Simulation summary

r2SCAN meta-GGA run on Cs2HgF4 (space group I4/mmm) finished: formation energy = -2.40 eV/atom
r2SCAN meta-GGA run on Li2PtP (space group R-3m) finished: resistivity at 300 K of a square wire 8 nm wide in r2SCAN = 20.8 μΩ cm